DFT results

r2SCAN predicts that a neutral carbon vacancy (site 3 of 3) in Ti3Nb2C5 in R-3m (40 atoms per supercell, pure elements as reference) has an energy of formation of 1.0 eV.